Computed values

## rhombohedral Pt<sub>4</sub>As<sub>7</sub>Sb in R3
DFT (LDA) results
computed E<sub>gap</sub>: 0.00 eV

## Ga2AsBi in P-4m2
DFT (r2SCAN) results
cell volume per atom: 27.1 Å3/atom

## trigonal YIn<sub>2</sub>N<sub>3</sub> in P-3m1
PET-MAD-S 1.6 (machine-learned potential) results
bulk elastic modulus: 167 GPa

## hexagonal MgZnO<sub>2</sub> in P-6m2, -2.25% biaxial strain in (10-10), no Poisson relaxation
rigid-ion Morse (force field) results
E<sub>strain</sub>: 11.79 meV per atom
mean in-plane normal stress in the tension-positive convention: -8.080 GPa

## rutile MnF<sub>2</sub> in P4<sub>2</sub>/mnm
LDA+U results
highest spin magnetic moment among all atomic sites: 4.641 μ_B
observed: ordered moment 5 μB (rutile, for Mn)

## trigonal CdHgSeTe in P3m1, -0.5% [0001] uniaxial strain
Stillinger-Weber (force field) results
lowest zone-center optical phonon frequency (negative if imaginary): 52.13 cm^-1

## hexagonal AgAl<sub>4</sub> in P-6m2
RPBE results
density of states N(E) averaged over approximately E<sub>F</sub> ± 0.2 eV: 0.366 states/eV per atom

## NaNbO2S in P4/mmm
BLYP results
computed E<sub>g</sub>^dir: 0.863 eV

## wurtzite InN in P63mc, +0.75% biaxial strain in the (0001) plane
PET-OMAD-S (machine-learned potential) results
E<sub>strain</sub>: 1.269 meV per atom
mean in-plane normal stress in the tension-positive convention: 1.750 GPa

## EuPbTe2 in R-3m, +1.6% uniaxial strain along [0001], other dimensions held
DFT-PBE results
highest spin magnetic moment among all atomic sites: 6.642 μ_B
E<sub>strain</sub>: 1.239 meV per atom
uniaxial normal stress (compression negative): 0.859 GPa

## rhombohedral Li<sub>2</sub>Nb<sub>2</sub>O<sub>3</sub>S<sub>3</sub> in R3
DFT-PBE results
remark: doubtful: it includes the strain energy of another functional's geometry
ΔH<sub>f</sub>: -1.65 eV per atom

## orthorhombic KLaCrO<sub>3</sub> in Imm2, constrained to the KYCrO<sub>3</sub> lattice
DFT-PBE results
magnetization M: 0.50 μ_B/atom